Simulation summary

Q: What does PBEsol give for Y_U in uranium trisilicide (Pm-3m) (1 in 8)?
A: The electronic density of states near the Fermi level (within about 0.4 eV) is 0.803 states/eV per atom.

Task: estimate the PBEsol result for Au_Pt (next to 6 Mg and 3 Sc) in PtScMg (P31m) (1 in 18).
Answer: electronic density of states near the Fermi level (within about 0.4 eV) 0.772 states/eV per atom

Q: What does HSE12 give for a neutral La vacancy (site 3 of 5) in MgLa14Bi (P4/mmm) (32-atom cell)?
A: The electronic density of states near the Fermi level (within about 0.4 eV) is 1.071 states/eV per atom.

Task: estimate the PBEsol result for As substituting for O (next to 1 Co) in Sr4TiCoO8 (Cmmm) (1 in 16).
Answer: electronic density of states near the Fermi level (within about 0.4 eV) 0.396 states/eV per atom, spin polarization near the Fermi level -21.69 %, total magnetic moment per cell 0.963 μ_B and maximum spin magnetic moment on a single atom 0.285 μ_B

Q: What does MS-B86bl give for In8CuCoPd2 (I4/mmm)?
A: The electronic density of states near the Fermi level (within about 0.4 eV) is 0.443 states/eV per atom.

Task: estimate the HSE06+D3(BJ) result for TaHf2TiSe8 (P2/m).
Answer: electronic density of states near the Fermi level (within about 0.4 eV) 0.241 states/eV per atom

Task: estimate the v2-sregTM result for Sn_In in InCo2Ta (Fm-3m) (25% Sn).
Answer: electronic density of states near the Fermi level (within about 0.4 eV) 0.224 states/eV per atom, spin polarization near the Fermi level 45.53 %, total magnetic moment per cell 9.001 μ_B and maximum spin magnetic moment on a single atom 1.175 μ_B

Q: What does HISS give for Ge substituting for In in InBi (P4/nmm) (1 in 16)?
A: The electronic density of states near the Fermi level (within about 0.4 eV) is 0.274 states/eV per atom.

Task: estimate the r2SCAN result for Ge4Si11C (Cm).
Answer: electronic density of states near the Fermi level (within about 0.4 eV) 0.041 states/eV per atom

Q: What does HSE06 give for W_Ta in ZnNi3Ta2 (P63/mmc) (1 in 12) (remark: doubtful: the cells may differ in a second way, such as a distortion that only some of them made, so their differences needn't come from the stated change)?
A: The electronic density of states near the Fermi level (within about 0.4 eV) is 0.657 states/eV per atom.

Q: What does BEEF-vdW give for Ni_Cu^{0} in Al5CuNi3Co (P4mm) (40-atom cell)?
A: The electronic density of states near the Fermi level (within about 0.4 eV) is 0.407 states/eV per atom, the spin polarization near the Fermi level is 3.78 %, the total magnetic moment per cell is 1.733 μ_B and the maximum spin magnetic moment on a single atom is 0.475 μ_B.

Q: What does MS0 give for Ga2Au8Mg (C2/m)?
A: The electronic density of states near the Fermi level (within about 0.4 eV) is 0.250 states/eV per atom.

Task: estimate the r2SCAN result for AuCa2Sr2 (C2/m) (remark: doubtful: the cell's symmetry or starting geometry may have kept it from a lower structure).
Answer: electronic density of states near the Fermi level (within about 0.4 eV) 0.992 states/eV per atom

Q: What does OFR2 give for D019 Ir3Mo?
A: The electronic density of states near the Fermi level (within about 0.4 eV) is 0.641 states/eV per atom.

Task: estimate the WC result for a neutral Hf vacancy in Hf2Fe3Sn (P63/mmc) (36-atom cell).
Answer: electronic density of states near the Fermi level (within about 0.4 eV) 0.730 states/eV per atom, spin polarization near the Fermi level -12.76 % and maximum spin magnetic moment on a single atom 1.768 μ_B

Q: What does r2SCAN+SOC give for P substituting for N (site 2 of 7) in HfZr5TiN7 (Cm) (1 in 21)?
A: The electronic density of states near the Fermi level (within about 0.4 eV) is 0.343 states/eV per atom.

Q: What does BLYP give for Zn2TiMg (P4/mmm)?
A: The electronic density of states near the Fermi level (within about 0.4 eV) is 0.593 states/eV per atom.

Q: What does HSE06 give for Ti3WO8 (C2) (remark: doubtful: the cells may be in different spin or electronic states, so their differences needn't come from the stated change)?
A: The electronic density of states near the Fermi level (within about 0.4 eV) is 0.159 states/eV per atom, the spin polarization near the Fermi level is 82.47 % and the maximum spin magnetic moment on a single atom is 0.545 μ_B.

Q: What does LDA give for Sc_Nb in C40 niobium disilicide (16.7% Sc)?
A: The electronic density of states near the Fermi level (within about 0.4 eV) is 0.278 states/eV per atom.

Q: What does AM05 give for Va_Ce^{0} in NiCeSb2 (P4/nmm) (32-atom cell)?
A: The electronic density of states near the Fermi level (within about 0.4 eV) is 2.408 states/eV per atom.

Task: estimate the TASK result for Va_As^{0} in CuCaAs (P-6m2) (24-atom cell).
Answer: electronic density of states near the Fermi level (within about 0.4 eV) 0.237 states/eV per atom

Task: estimate the r2SCAN+rVV10 result for Cl_O in quadruple perovskite Cu3Cr4LaO12 (1 in 24) (remark: doubtful).
Answer: electronic density of states near the Fermi level (within about 0.4 eV) 0.322 states/eV per atom, spin polarization near the Fermi level 81.88 %, total magnetic moment per cell 15 μ_B and maximum spin magnetic moment on a single atom 2.128 μ_B

Q: What does HISS give for Ta substituting for Ti in CaTi2O4 (Cmcm) (1 in 12)?
A: The electronic density of states near the Fermi level (within about 0.4 eV) is 0.092 states/eV per atom.

Q: What does r2SCAN give for Ga2AuAg3Ti2 (P4mm)?
A: The electronic density of states near the Fermi level (within about 0.4 eV) is 0.511 states/eV per atom, the spin polarization near the Fermi level is 10.02 %, the maximum spin magnetic moment on a single atom is 0.991 μ_B and the TiAu2Ga–TiAg2Ga mixing energy (P4/mmm endmembers as reference) is -9.001 meV per atom.